Simulation summary

tetragonal MoPd3 (No. 139)
functional: MACE-MPA-0 (machine-learned potential)
lowest optical phonon frequency at Γ (imaginary shown as negative): 96.61 cm^-1

orthorhombic Mg5Se3Te2 (No. 44)
functional: PBEsol
hole effective mass mh* harmonically averaged over directions: 0.616 m0
polycrystalline shear modulus in the Voigt-Reuss-Hill approximation: 13.56 GPa
Young's modulus E in the Hill approximation: 36.73 GPa
Hill-averaged Poisson ratio: 0.355
longitudinal wave velocity of the polycrystalline aggregate: 4.127 km s⁻¹

Si4GeSn3 (Cm)
functional: PBEsol
mean density of states in a window of roughly ±0.2 eV centred on EF: 0.038 states/eV per atom
polycrystalline shear modulus in the Voigt-Reuss-Hill approximation: 38.71 GPa
Young's modulus E in the Hill approximation: 96.81 GPa
Hill-averaged Poisson ratio: 0.250
estimated Vickers hardness (empirical correlation): 5.846 GPa
longitudinal wave velocity of the polycrystalline aggregate: 5.120 km s⁻¹

WRu5 (P-62m)
functional: PBEsol
remark: without LO-TO splitting
highest phonon wavenumber at q = 0 (without LO–TO splitting): 244 cm^-1

trigonal CGe9Si2 (No. 156)
functional: HSE03
theoretical energy band gap: 0.00 eV

tetragonal RhCu4 (No. 139)
functional: r2SCAN
crystal density: 9.884 g/cm^3
mean distance to the closest neighbouring atom: 2.528 angstrom
a: 2.613 angstrom
length of lattice vector c: 17.57 angstrom
average distance from the Rh site to its 12 nearest neighbors: 2.615 angstrom

trigonal LiSrRhF6 (No. 149)
functional: HISS
stiffness matrix element C33: 92.12 GPa
stiffness matrix element C44: 39.96 GPa
Hill-averaged Poisson ratio: 0.314
longitudinal wave velocity of the polycrystalline aggregate: 4.838 km s⁻¹
transverse sound velocity vt of the polycrystalline aggregate: 2.518 km s⁻¹
θD from the mean sound velocity: 349.0 K

cubic KSrHgSb (No. 216)
functional: r2SCAN
a: 8.103 angstrom
crystal density: 5.606 g/cm^3
mean distance to the closest neighbouring atom: 3.509 angstrom

InVSe2 (P-6m2)
functional: OFR2
average volume per atom: 21.2 Å³ per atom

trigonal CsCdBiBr6 (No. 149)
functional: r2SCAN
lowest optical phonon frequency at Γ (imaginary shown as negative): 24.80 cm^-1
one-third of the trace of the high-frequency dielectric tensor: 3.194
orientationally averaged refractive index in the long-wavelength limit: 1.787
Δn (ne − no): -0.190

monoclinic Hg4S2SeTe (No. 8)
functional: r2SCAN
formation energy: -0.12 eV atom⁻¹

monoclinic Sr4Br3Cl5 (No. 6)
functional: PBEsol
low-frequency dielectric constant: 6.3